{"formula": "ordered Hf₂In₀.₅Ga₀.₅P", "sg": "P6̄m2, No. 187", "xc": "r2SCAN", "ħω_p [eV]": 3.04, "√⟨v_F²⟩ [×10⁵ m/s]": 4.61, "ρλ [×10⁻¹⁶ Ω m²]": 26.2, "lowest free-carrier plasma energy [eV]": 2.55, "ωp,max [eV]": 3.25, "best-axis ρλ [×10⁻¹⁶ Ω m²]": 23.3}
{"formula": "RhNi₅Co₆", "sg": "Cmmm, No. 65", "xc": "r2SCAN", "ħω_p [eV]": 5.88, "√⟨v_F²⟩ [×10⁵ m/s]": 4.30, "ρλ [×10⁻¹⁶ Ω m²]": 8.29, "lowest free-carrier plasma energy [eV]": 5.71, "ωp,max [eV]": 6.14, "best-axis ρλ [×10⁻¹⁶ Ω m²]": 7.47}
{"formula": "Ir₆Rh₅Co", "sg": "Immm, No. 71", "xc": "r2SCAN", "ħω_p [eV]": 4.77, "√⟨v_F²⟩ [×10⁵ m/s]": 3.27, "ρλ [×10⁻¹⁶ Ω m²]": 7.85, "lowest free-carrier plasma energy [eV]": 4.38, "ωp,max [eV]": 5.00, "best-axis ρλ [×10⁻¹⁶ Ω m²]": 7.25}
{"formula": "Al₆RuFe₅", "sg": "P2/m, No. 10", "xc": "r2SCAN", "ħω_p [eV]": 2.57, "√⟨v_F²⟩ [×10⁵ m/s]": 3.04, "ρλ [×10⁻¹⁶ Ω m²]": 24.8, "lowest free-carrier plasma energy [eV]": 2.19, "ωp,max [eV]": 2.94, "best-axis ρλ [×10⁻¹⁶ Ω m²]": 20.5}
{"formula": "Tc₂PuGe₂C", "sg": "P4/mmm, No. 123", "xc": "r2SCAN", "ħω_p [eV]": 2.73, "√⟨v_F²⟩ [×10⁵ m/s]": 2.00, "ρλ [×10⁻¹⁶ Ω m²]": 19.4, "lowest free-carrier plasma energy [eV]": 2.36, "ωp,max [eV]": 3.35, "best-axis ρλ [×10⁻¹⁶ Ω m²]": 13.2}
{"formula": "IrTiY", "sg": "P4/nmm, No. 129", "xc": "r2SCAN", "ħω_p [eV]": 3.20, "√⟨v_F²⟩ [×10⁵ m/s]": 2.49, "ρλ [×10⁻¹⁶ Ω m²]": 13.1, "lowest free-carrier plasma energy [eV]": 2.90, "ωp,max [eV]": 3.34, "best-axis ρλ [×10⁻¹⁶ Ω m²]": 12.6}
{"formula": "Al₄Ga₃Ag₂", "sg": "C2/m, No. 12", "xc": "r2SCAN", "ħω_p [eV]": 8.10, "√⟨v_F²⟩ [×10⁵ m/s]": 11.3, "ρλ [×10⁻¹⁶ Ω m²]": 9.09, "lowest free-carrier plasma energy [eV]": 7.41, "ωp,max [eV]": 8.54, "best-axis ρλ [×10⁻¹⁶ Ω m²]": 8.45}
{"formula": "IrMgLa₂Sr", "sg": "P4/mmm, No. 123", "xc": "r2SCAN", "ħω_p [eV]": 3.06, "√⟨v_F²⟩ [×10⁵ m/s]": 4.97, "ρλ [×10⁻¹⁶ Ω m²]": 27.6, "lowest free-carrier plasma energy [eV]": 2.57, "ωp,max [eV]": 3.28, "best-axis ρλ [×10⁻¹⁶ Ω m²]": 24.3}